Mo(NH)F₂(ads) on β-Mo₂N(001) (Mo/N-term.) / rev-vdW-DF2 (remark: this method missed its lab check) / formation energy relative to Mo(s), HF(g), NH₃(g) and H₂(g) -2.81 eV
am-InGaZnO₄, Zn atom (neighbours O at 1.92, 1.94, 1.96 and 2.15 Å; nearest metal In at 2.88 Å; 3.4 Å from the defect) at an O vacancy (charge +2; the missing O was bonded to 2 Ga and 1 Zn; nearest metals Zn at 1.8 Å, Ga at 2.2 Å, Ga at 2.3 Å, Zn at 2.9 Å and Zn at 3.4 Å) / r²SCAN ΔSCF (remark: not checked against measurements; a learned potential made the glass; without the cell's charged background, about 0.2 eV higher per unit of positive charge) / ΔBE(Zn 2p) relative to the Zn mean in the defect-free film -0.12 eV
MoOBr₃ surface species on a Mo₃Si(110) slab with silicon termination / rev-vdW-DF2 (remark: this method missed its lab check on binding energies; some starts fell apart, so it may be short-lived) / harmonic-oscillator adsorption free energy at 10 Pa, 200 °C -2.02 eV / harmonic-oscillator adsorption free energy at 10 Pa, 300 °C -1.70 eV / harmonic-oscillator adsorption free energy at 10 Pa, 400 °C -1.39 eV
Mo(110), with half a layer of O in threefold hollows (2×1), C atom (bonded to 2 H and 2 C; one of 2 alike) of intact adsorbed BuOH, coverage 0.89 per nm² / r²SCAN on r²SCAN+rVV10 geometries / Bader atomic charge q(C) in the electronic ground state 0.06 e / range (max − min) of C 1s shifts over like atoms in the initial-state approximation 0.26 eV